We ran ωB97X-D3(BJ) on gaseous OiPr (name: isopropoxyl radical) and found that its Hirshfeld spin density on the CH group is 0.07 and its Hirshfeld spin population ρ_spin(O) is 0.82. When gaseous CH2FCHF (name: 1,2-difluoroethyl radical) is calculated with ωB97X-D3(BJ), the Hirshfeld spin density on the CH group is 0.72 and the Hirshfeld spin density on the CH2 group is 0.09. We ran ωB97X-D3(BJ) on gaseous 1-C4H8⁺ (doublet, cation of: 1-butene) and found that its Hirshfeld spin density on the CH group is 0.30 and its Hirshfeld spin density on the CH3 group is 0.01. We ran ωB97X-D3(BJ) on gaseous C2HCl3⁻ (doublet, anion of: trichloroethylene) and found that its Hirshfeld spin density on the CH group is -0.01 and its Hirshfeld spin population on the C atom not bonded to H is 0.51.